With r2SCAN, we obtain for orthorhombic lithium aluminum disulfide in Pna21 (window: 50 150) a strongest infrared line between 50 and 150 cm⁻¹ of 103 cm⁻¹, a strength of the strongest infrared line between 50 and 150 cm⁻¹ of 0 km/mol per formula unit, a strength per volume of all the infrared lines between 50 and 150 cm⁻¹ of 0.01 km/mol per Å³, a share of the strongest infrared line between 50 and 150 cm⁻¹ in the strength of all of 0.0 % and a highest vibration at Γ, without the longitudinal shift of 474 cm⁻¹.